Computed values

Compound, Symmetry, Functional, Bethe–Salpeter O 1s photoabsorption cross section at the lowest-energy peak [Mb]
H2OF3, P2, the Bethe-Salpeter equation for an X-ray absorption spectrum (on r2SCAN's bands), 7.074
NH3OF4, R3m, the Bethe-Salpeter equation for an X-ray absorption spectrum (on r2SCAN's bands), 9.468